Computed values

A surface Co atom (bonded to H and 9 Co, and to C of the adsorbate; level with the adsorbate-free surface's top heavy atom; one of 2 alike) beside intact adsorbed MgCp2 on bare Co(0001) (coverage 1.19 per nm²) was studied in RPBE ΔSCF on r2SCAN+rVV10 geometries (remark: its lab check passed, but had no case like this; partly dissociated, with a bond stretched by over 18%; its calibration, in a metal, may not carry over; at best metastable, as a reacted form is lower; about the mean of a spin-split line), where its core-level Co 2p3/2 binding energy (from the Fermi level, calibrated to one measured line) equals 778.13 eV.
Within RPBE ΔSCF on r2SCAN+rVV10 geometries, a surface Co atom (bonded to 7 Si, and to In of the adsorbate; 0.6 Å below the adsorbate-free surface's top heavy atom) beside intact adsorbed InMe3 on pristine CoSi2(111) terminated by a complete Si–Co–Si triple layer (adsorbed at an areal density of 0.91/nm²) (remark: its lab check passed, but had no case like this; its calibration, in a metal, may not carry over; at best metastable, as a reacted form is lower) is found to have a core-level Co 2p3/2 binding energy (from the Fermi level, calibrated to one measured line) of 778.36 eV.
Within RPBE ΔSCF on r2SCAN+rVV10 geometries, a Co atom (bonded to 3 C and N, and to 2 Ir of the surface) of intact adsorbed Co(CO)3(NO) on Ir(111) with a quarter monolayer of O adsorbed at fcc hollows in a (2×2) pattern (adsorbed at an areal density of 0.98/nm²) (remark: its lab check passed, but had no case like this; partly dissociated, with a bond stretched by over 18%; its calibration, in a metal, may not carry over; at best metastable, as a reacted form is lower; less sure for a transition metal in a compound) is found to have a core-level Co 2p3/2 binding energy (from the Fermi level, calibrated to one measured line) of 779.47 eV.